Simulation summary

formula & symmetry & system & method & remark & result \\
\hline
ferroelectric orthorhombic (Pca2_1) Hf$_{0.5}$Zr$_{0.5}$O$_2$(111) sandwiched between short-circuited Ir(111) electrodes & - & 6 cation planes thick, ordered alloy, fcc Ir strained to fit the film, abrupt single-domain model, polarization counted from cubic fluorite, with 1/2 O added for each outermost cation at its top interface, polarized away from the top interface, at the interface that the polarization points away from & r2SCAN+rVV10 & not checked against measurements & areal number density of film Zr to electrode Ir contacts 6.6 per nm²; smallest interatomic separation between film-side Zr and electrode-side Ir 3.62 angstrom; mean interfacial bond length between film Zr and electrode Ir 3.65 angstrom \\
(0001)-oriented hexagonal La$_2$O$_3$ with a hydroxylated surface (OH coverage: 10.0 nm⁻²) & - & band of the O-H stretch of OH bonded to three La (one mode per cell) at the reacting site after the step O-H* + HfCl4 → O-HfCl3* + HCl, 1.2 nm² surface cell & rev-vdW-DF2 & such values missed their lab check in r2SCAN+rVV10; one of several forms of this termination; the product may have lower forms & vibrational frequency in the harmonic approximation 3639 cm-1 \\
AlTa$_2$C & P6$_3$/mmc, no. 194 & In substituting for C & r2SCAN meta-GGA & not checked against measurements & defect formation energy of dissolved In, carbon chemical potential from diamond, In from its bulk 9.72 eV \\
hydroxylated α-Al2O3(0001), with 15.3 bridging OH per nm² & - & band of the bend of OH bonded to two Al (the 2nd highest in wavenumber of 3 such; one mode per cell) at the reacting site before the step Ru(dmbd)(CO)3 → Ru(dmbd)(CO)2* + CO (dmbd = 2,3-dimethylbutadiene), 1.4 nm² cell & GGA-PBEsol & such values missed their lab check in r2SCAN+rVV10; less sure, as it couples to atoms that were held & vibrational frequency in the harmonic approximation 783 cm-1 \\
Ca-doped polar orthorhombic HfO$_2$ (Pca2₁) with Ca on 6.25% of cation sites and charge-compensating vacancies on 3.12% of O sites & - & (001)-oriented film at -2% epitaxial strain, biaxial, one Hf$_{30}$Ca$_2$O$_{62}$ special quasirandom structure, uniform switching through the t-phase & DFT-LDA & not checked against measurements & switching barrier E$_b$ 50.4 meV per formula unit; total energy change on polarization reversal with the dopant configuration frozen 45.9 meV per formula unit; spontaneous polarization P$_s$ (half the switched charge along c) 48.5 μC/cm2 \\
bond scission of adsorbed C$_2$H$_5$ that gives CH$_3$CH* and H* on iridium (100) & - & - & harmonic transition-state theory on r2SCAN+rVV10//rev-vdW-DF2 & the same calculation in rev-vdW-DF2 missed its lab check on barriers & log10(k$_f$/s⁻¹) at 200 °C 13.0; log10(k$_f$/s⁻¹) at 300 °C 12.9; log10(k$_f$/s⁻¹) at 400 °C 12.9; log10 of the reverse reaction rate per site in s⁻¹ at unit coverages and 300 °C 7.1 \\
In$_2$O$_3$ in the amorphous phase & - & In atom (with a share of the trapped electrons; neighbours O at 2.16, 2.16, 2.26, 2.37 and 2.58 Å; nearest metal In at 2.86 Å; 3.84 Å from the defect) at interstitial H (charge -1; as a hydroxyl; nearest metals In at 2.4 Å, In at 2.5 Å, In at 2.7 Å, In at 2.9 Å and In at 2.9 Å) & LAK on r2SCAN geometries & such values missed their lab check, which had only other elements; a learned potential made the glass; it may ionize in a larger cell; metals trap two of the electrons, and in HSE06 such forms are almost never as stable as charge +1; includes a lasting rearrangement of the glass & ¹¹⁵In NQCC (C_Q) 229 MHz; quadrupole asymmetry parameter η 0.27 \\
metal–insulator–metal stack of o-Hf$_{0.5}$Zr$_{0.5}$O$_2$ with W(001) as both electrodes & - & O atom (bonded to 2 Zr at 2.13 to 2.31 Å and 2 Hf at 2.17 to 2.30 Å; 3.5 Å from the defect's centre; 4.1 Å into the orthorhombic Hf0.5Zr0.5O2 from the electrode's outer plane that the polarization points away from) at interstitial H (1.5 Å into the orthorhombic Hf0.5Zr0.5O2 from the electrode's outer plane that the polarization points away from) in a stack & r2SCAN meta-GGA & one small model of the interface & ground-state net Bader charge on the oxygen atom -1.38 e; electron gain Δn at the core-hole site (bands within ~1 eV of E$_F$) 0.00 \\
HfZrO4 & Pc & Ta on Hf's site, polar orthorhombic phase, Hf and Zr in alternate (001) planes, charge -2, spin 1/2, about C1 symmetry, nucleus: Ta with 6 O at 2.06 to 2.36 Å, part of the defect and with the most spin & HSE06 hybrid DFT & transition-metal guests' couplings missed their lab check; this charge is never the stable one; much of the isotropic part may be the PAW potential's error; the PAW potential made test molecules' isotropic parts too large; the orbital term is left out, and may be large; the isotropic part lacks core polarization; in a test radical the isotropic part was over 25% off the all-electron value & Fermi contact term of the ¹⁸¹Ta hyperfine coupling -201 MHz \\
the reaction Mo((CH3)3CN)2(N(CH3)2)2* → Mo(CH3C(CH2)(CH3)N)((CH3)3CN)(N(CH3)2)2* + H* on Si-terminated tetragonal MoSi2(112) precovered with 4.8 CH3 per nm² & - & 1.65 nm² cell & RPBE//rev-vdW-DF2 & the surface itself rearranges; the layer rearranges into a higher form than its reference, and a lower one may exist & E$_{TS}$ relative to the gas-phase reactant 6.94 eV \\
ZrSiO$_4$ glass & - & reaction Si-O + H2 → Si-H + H-O of one molecule with one Si-O bond, one 1.67 Å bond screened for low product energy, nearest neighbours 4 O for the attacked Si and 1 Si plus 2 Zr for the leaving O, whose remaining bonds lie 98° and 105° from this one & transition-state theory on r2SCAN+rVV10 & not checked against measurements; a learned potential made the glass; may be several orders of magnitude too high; the search is unsure in glasses with a metal; no tunnelling or back reaction & log10 of the rate constant in s⁻¹ from the pre-reaction complex at 25 °C -19.1; reaction rate per bond at 25 °C in equilibrium with a gas reservoir at 1 bar (log10 of the value in s⁻¹) -23.8 \\
Al$_3$O$_3$N glass & - & one N2 molecule, at one cell's bottleneck, in a ring of 6 Al, 1 N and 5 O atoms, centred 0.91 Å from the nearest atom of the undisturbed glass, closest contact N to Al 2.17 Å & rev-vdW-DF2 on r2SCAN+rVV10 geometries & not checked against measurements; a learned potential made the glass; bonds of the glass change; for the intact gas, which may also react with the glass & permeation barrier (highest point on the lowest-barrier path through the glass, relative to the free gas) 4.94 eV; diffusion barrier (highest point on the lowest-barrier path through the glass, relative to the lowest-energy site) 3.09 eV \\